Simulation summary

DFT-r2SCAN run on Ti5HfN5 (space group No. 2), C(N) (site 1 of 3), 1 of 15 replaced finished: density of electronic states g(E) within roughly 0.4 eV on either side of the Fermi level = 0.444 states/eV per atom